Computed values

We ran r²SCAN+rVV10 and r²SCAN on YInSe3 (space group P3m1) (remark: signs depend on the cell's orientation) and found that its piezoelectric modulus e15 is -0.04 C/m2, its piezoelectric modulus e22 is 0.07 C/m2, its piezoelectric modulus e31 is -0.21 C/m2 and its piezoelectric modulus e33 is -0.71 C/m2.

When BaAlSi5O2N7 (space group P1) is calculated with r²SCAN (remark: signs depend on the cell's orientation), the piezoelectric modulus e21 is -0.17 C/m2, the piezoelectric modulus e22 is 0.70 C/m2, the piezoelectric modulus e23 is -0.08 C/m2, the piezoelectric modulus e24 is 0.53 C/m2, the piezoelectric modulus e25 is -0.32 C/m2 and the piezoelectric modulus e26 is 0.12 C/m2.

When V4SiTe4S4 (space group F-43m) is calculated with r²SCAN and PBEsol+U (remark: signs depend on the cell's orientation), the piezoelectric modulus e14 is -0.03 C/m2.

When AlTiO3 (space group P1) is calculated with r²SCAN+U and HSE06 (remark: signs depend on the cell's orientation), the piezoelectric modulus e31 is -0.15 C/m2, the piezoelectric modulus e32 is 0.17 C/m2, the piezoelectric modulus e33 is 0.11 C/m2, the piezoelectric modulus e34 is 0.09 C/m2, the piezoelectric modulus e35 is -0.34 C/m2 and the piezoelectric modulus e36 is 0.19 C/m2.